Computed values

r²SCAN+rVV10 with HSE06 band edges predicts that cubic lanthanum monosulfide (100) deposited on cubic strontium sulfide (100) (remark: this method failed a lab check: a barrier's change between two metals on one substrate) has an electron barrier of 0.340 eV and a hole barrier of 3.08 eV.

r²SCAN+rVV10 gives tetragonal potassium tetrachloroplatinate (001)/rhombohedral alumina(01-12) a work of separation of 0.341 J/m², a shortest distance across of 2.50 Å and an interface dipole of -2.94 eV.

r²SCAN+rVV10 predicts that Ru(0001) on ZnO(10−10) (wurtzite structure) has a spacing of 2.04 Å.

r²SCAN+rVV10 with HSE06 band edges gives hexagonal niobium nitride (10-10) deposited on perovskite calcium stannate (010) (remark: this method failed a lab check: a barrier's change between two metals on one substrate) an electron barrier of 1.45 eV and a hole barrier of 2.76 eV.

r²SCAN+rVV10 gives tetragonal tin dioxide (100)/monoclinic bismuth scandate (010), lattice match 2 a work of separation of 2.28 J/m² and a shortest distance across of 2.00 Å.

DFT-PBEsol predicts that NiZnAs [F-43m] has a formation energy of -0.25 eV/atom.

r²SCAN+rVV10 gives fluorite-type PtIn2(110)/tetragonal InGaSb2(100) [zincblende (110)] a shortest distance across of 2.71 Å and an interface dipole of 0.129 eV.

DFT-r2SCAN gives perovskite CaPbO3 a density of 7.17 g/cm³, an energy above competing phases of 17 meV/atom and a cohesive energy of 4.63 eV/atom.

r²SCAN+rVV10 gives cubic sodium chloride (100)/tetragonal bismuth oxyselenide (112), lattice match 2 a work of separation of 0.321 J/m², a shortest distance across of 2.41 Å and an interface dipole of 0.255 eV.

r²SCAN+rVV10 predicts that hexagonal hafnium(10-11)/cubic ScPt3(110), lattice match 2 has a work of separation of 5.85 J/m², a shortest distance across of 2.59 Å and a contact potential of -0.755 eV.

DFT-r2SCAN gives Ta6C5 [P3_112] a strain at the best match to AlN(0001) that keeps its symmetry of 1.3 %, a smallest cell that fits AlN(0001) within 2% of 25 Å², a strain at the best simple match to AlN(0001) that keeps its symmetry of 1.3 % and a strain at the best simple match to AlN(0001) of 1.3 %.

r²SCAN with HSE06 band edges gives Rh on InAs(110) (remark: this method failed a lab check: a barrier's change between two contacts on one III–V crystal; this method failed a lab check: a barrier's change between two nitrides or other such compounds on Si or Ge) an electron barrier of -0.507 eV and a hole barrier of 0.756 eV.

r²SCAN+rVV10 predicts that fcc platinum(111)/rhombohedral lanthanum aluminate (0001) (remark: this method failed a lab check: work of separation) has a work of separation of 1.02 J/m².

r²SCAN+rVV10 with HSE06 band edges gives Fm-3m TiN(100) on P21/c Sr2B2O5(001) (remark: this method failed a lab check: a barrier's change between two metals on one substrate) an electron barrier of 1.30 eV and a hole barrier of 4.87 eV.

r²SCAN+rVV10 gives cubic potassium bromide (100)/layered antiperovskite Na4OI2(001) a work of separation of 0.335 J/m², a shortest distance across of 3.22 Å and an interface dipole of -0.673 eV.

DFT-r2SCAN gives Ni3Be2ZnGe [Cmcm] a magnetic moment of 0.00 μB/atom.